When Ca3Rh2Ge3O12 (space group Ia-3d) (600 K) is calculated with DFT (r2SCAN), the cubic-to-harmonic force ratio in percent at classical thermal displacements is 22, the percentage contribution of four-phonon processes to the scattering of heat-carrying phonons is 6 and the wave-like tunneling share of κ_L in percent is 26.
When Mn3PtO8 (space group R-3m) is calculated with r²SCAN+U+rVV10, the root-mean-square displacement of Mn along one axis at 0 K is 0.036 Å, the root-mean-square displacement of Pt along one axis at 0 K is 0.026 Å and the root-mean-square displacement of O along one axis at 0 K is 0.050 Å.
When VMnSi4 (space group C2/m) is calculated with DFT (r2SCAN), the spin-wave stiffness constant D is 785 meV Å² and the A_ex is 3.0 pJ/m.
We ran r²SCAN+rVV10 shifted to the HSE06 gap on Fr2AgCl7 (space group I4/mmm) and found that its direct absorption coefficient at 589 nm is 34 per μm.
When Co on ZnO (000-1) is calculated with DFT (r2SCAN), the specific interface energy γ_i is 1.90 J/m^2.
We ran r²SCAN with HSE06 band edges on the Nb_{Ti} defect in orthorhombic BaTiO3 (Δμ at the growth limit of lowest defect ΔH_f) (remark: further charges may be stable; By its imaginary polar vibration the perfect crystal would distort at 0 K, and these numbers are for the undistorted form) and found that its defect formation energy E^f for a mid-gap Fermi level is -1.32 eV.
We ran r²SCAN + spin-orbit coupling on Zr2Co3Ni (space group R-3m) and found that its m_L(Zr) with spins along the c direction is -0.009 μ_B, its local orbital moment on Zr for spin quantisation along the a axis is -0.018 μ_B and its local orbital moment on Ni for spin quantisation along the a axis is 0.018 μ_B.
We ran HSE06 + spin-orbit coupling on the interface of SiGe (Ge fraction 0.59375) with SiSn (Sn fraction 0.09375) on a (001) Si0.5Ge0.5 substrate (remark: the electron barrier from the first layer into the second missed its lab check) and found that its conduction band offset E_c(Si0.90625Sn0.09375) − E_c(Si0.40625Ge0.59375) is -0.265 eV.
We ran r²SCAN+U on EuPtCd (space group Pnma) and found that its average europium spin moment with its induced spin polarisation included is 7.11 μ_B.
When the 197Au Mössbauer spectrum of CaAu2Zn6 (space group P4/mmm) is calculated with DFT (r2SCAN), the QS(Au) is -1.88 mm/s, the gold electric field gradient (V_zz) is -17.8 ×10²¹ V/m² and the electric field gradient asymmetry η at the gold nucleus is 0.00.
We ran DFT (r2SCAN) on RbHg2F8 (space group P-1) and found that its Hg quadrupolar coupling constant C_Q (absolute value) is 138 MHz and its frequency of the uppermost Hg NQR line is 69.4 MHz.
We ran r²SCAN with HSE06 band edges on Nb on W's site in SrWON2 (space group P1) (site 1a at 0.64 0.62 0.11, in equilibrium with the phases into which the crystal would decompose) and found that its formation energy in the 0 charge state with the Fermi level at the valence band maximum is 1.69 eV and its formation energy in the -1 charge state with the Fermi level at the valence band maximum is 1.69 eV.
When Ba5Au (space group Cm) is calculated with DFT (r2SCAN), the gold electric field gradient (V_zz) is 16.5 ×10²¹ V/m², the electric field gradient asymmetry η at the gold nucleus is 0.27, the Au quadrupolar coupling constant C_Q (absolute value) is 218 MHz and the frequency of the uppermost Au NQR line is 110 MHz.
We ran DFT (r2SCAN) on KEr(SO4)2 (space group P21/c) (300 K) and found that its single-grain lattice thermal conductivity κ_l (a axis, 100 nm grain) is 1.2 W/(m K) and its lattice contribution to the thermal conductivity along c within one grain of size 100 nm is 0.94 W/(m K).
When LaRhPt (space group Imma) is calculated with DFT (r2SCAN), the platinum electric field gradient (V_zz) is -27.6 ×10²¹ V/m² and the electric field gradient asymmetry η at the platinum nucleus is 0.06.
When szomolnokite (FeSO4·H2O) (space group C2/c) (at 300 K) is calculated with r²SCAN+U, the wavenumber below which modes carry 50% of the heat in a polycrystal with 100 nm grains is 72 cm^-1.
We ran DFT (r2SCAN) on Gd3Sc5O12 (space group Ia-3d) (300 K) and found that its wavenumber below which modes carry 50% of the heat in a polycrystal with 100 nm grains is 46 cm^-1 and its wavenumber below which modes carry 90% of the heat in a polycrystal with 100 nm grains is 271 cm^-1.
When CaMnGe2O7 (space group C2) is calculated with r²SCAN + spin-orbit coupling, the magnetic anisotropy constant K is 0.016 MJ/m³ and the E_MCA is 0.013 meV per magnetic atom.
When CaLa2TiO6 (space group P21/c) is calculated with DFT (r2SCAN), the e⁻ polaron eff. mass is 6.1 m_e.
We ran DFT (r2SCAN) on SrIrPdGaSn (space group P4/nmm) and found that its Ir quadrupolar coupling constant C_Q (absolute value) is 112 MHz and its frequency of the uppermost Ir NQR line is 55.8 MHz.
We ran r²SCAN+rVV10 on Cs6AgAu2I3 (space group C2/m) and found that its gold electric field gradient (V_zz) is -0.48 ×10²¹ V/m², its electric field gradient asymmetry η at the gold nucleus is 0.03, its Au quadrupolar coupling constant C_Q (absolute value) is 6.31 MHz and its frequency of the uppermost Au NQR line is 3.16 MHz.
When the P_{S} defect in SnS2 (space group Fd-3m) (Δμ at the growth limit of lowest defect ΔH_f) is calculated with r²SCAN with HSE06 band edges (remark: further charges may be stable), the formation energy in the +3 charge state with the Fermi level at the valence band maximum is -1.60 eV.
We ran DFT (r2SCAN) on the 193Ir Mössbauer spectrum of Ca8Ir2Pt (space group Cm) and found that its QS(Ir) is -1.76 mm/s, its iridium electric field gradient (V_zz) is -11.3 ×10²¹ V/m² and its electric field gradient asymmetry η at the iridium nucleus is 0.18.
When Sr on ZnTe(001) is calculated with r²SCAN with HSE06 band edges (remark: this method failed a lab check: a barrier's change between two contacts on one III–V crystal; this method failed a lab check: a barrier's change between two nitrides or other such compounds on Si or Ge), the n-type Schottky barrier is -0.03 eV and the p-type Schottky barrier is 1.99 eV.